Computed values

1. VRu2Si (P4/mmm), Ta substituting for V, 1 in 8: PBEsol lattice constant a 4.165 angstrom, lattice parameter c 2.961 angstrom, doped-site bond distance d_avg, averaged over the 8 nearest neighbours 2.585 angstrom, change in average atomic volume 1.536 %
2. rhodium nickel germanide (Rh2NiGe) (Fm-3m): r²SCAN lattice constant a 5.917 angstrom
3. half-Heusler TiPtGe (F-43m), Y substituting for Pt, 1 in 8: PBEsol+DMFT largest paramagnetic-state d-shell local moment at long times 0.107 μB, largest instantaneous d-electron local moment 1.563 μB
4. TaNb5As2P4 (Cm): SG4 electronic density of states near the Fermi level (within about 0.4 eV) 0.251 states/eV per atom
5. Cd2HgSeTe2 (010) surface (Cm), slab thickness = 6.8 Å: LDA ionization potential 5.40 eV
6. SbAsSSe2 (Cm): LDA (VWN) (remark: doubtful: the gap is so narrow that the bands may be inverted) reciprocal of the direction-averaged inverse hole effective mass 0.386 m_e
7. FeCo3Ni3 (R3m): PBEsol V/N 10.5 Å^3/atom
8. zinc-blende MgSe (F-43m), Bi substituting for Se, 1 in 27: BEEF-vdW total spin moment per cell 0.999 μB, largest atomic spin magnetic moment 0.309 μB
9. ZrPt2S6 (C2/m): SevenNet-l3i5+D3(BJ) (machine-learned potential) bulk modulus B 55 GPa
10. Y4Ir2Pd intermetallic (R-3m), Zr on the Y site (7-fold site), substitution level 1/16: r2SCAN+SOC energy of substitution 0.22 eV
11. wurtz-stannite MgCu2SiSe4, Cd on the Si site, substitution level 1/4: r²SCAN energy of substitution 0.90 eV
12. Ag6GaSn intermetallic (P4/mmm), Pd on the Ag site (next to 8 Ag and 4 Ga), substitution level 1/24: PBEsol electronic density of states near the Fermi level (within about 0.4 eV) 0.305 states/eV per atom
13. In4Ga3As3Sb4 (P1), P substituting for As (next to 4 In), 1 in 6: HSE06 (remark: doubtful: it includes the strain energy of another functional's geometry) energy of substitution 0.14 eV
14. rubidium palladium platinum oxide (Rb2PdPtO4) (Pm), neutral Rb vacancy (next to 6 O and 3 Pt), 32-atom host supercell, chemical potentials taken from the elemental phases: HSE06 (remark: doubtful: it includes the strain energy of another functional's geometry) defect formation energy 3.39 eV
15. Sr3LiPd3 intermetallic (Cmcm): PBEsol enthalpy of formation -0.51 eV/atom
16. CaRhSb2 (P4/nmm), (100) surface, 6.5 Å film: PET-OMAD-S (machine-learned potential) surface formation energy 0.86 J m⁻²
17. Na3FeF6 (trisodium hexafluoroferrate) (P21/c), Zn on the Fe site, substitution level 1/4: PBEsol+DMFT largest paramagnetic-state d-shell local moment at long times 4.778 μB, largest instantaneous d-electron local moment 4.798 μB
18. titanium palladium germanide (TiPdGe) (P-62m), Ag on the Ge site (next to 6 Pd and 3 Ti), substitution level 1/9: PBEsol energy of substitution 2.23 eV
19. niobium vanadium oxide (NbVO5) (P21/m): PBEsol+U reciprocal of the direction-averaged inverse hole effective mass 2.255 m_e
20. Au3Sn2Ge2 (C2/m), (001) surface, 6.2 Å film: rev-vdW-DF2 (remark: doubtful: it includes the strain energy of another functional's geometry) surface formation energy 0.68 J m⁻²
21. lanthanum yttrium oxide (La3Y5O12) (Pm): r²SCAN reciprocal of the direction-averaged inverse hole effective mass 2.069 m_e, mixing energy relative to Y2O3 and La2O3 in the Pnma structure 24.22 meV per atom
22. calcium gold silicide (CaAu2Si2) (I4/mmm), (100) surface, slab thickness = 12.9 Å: HSE06 computed energy band gap 0.00 eV
23. Al6P3AsSb2 (P3m1), neutral P antisite on the As site, 48 atoms/cell: HSE06 average displacement of first-nearest-neighbor atoms away from the defect site -0.056 angstrom, max. displacement of host atoms 0.062 angstrom
24. AlPS4 (aluminium thiophosphate) (C2/m), neutral S vacancy (1-fold site), 48-atom host supercell, chemical potentials taken from the elemental phases: SevenNet-l3i5+D3(BJ) (machine-learned potential) defect formation energy 2.03 eV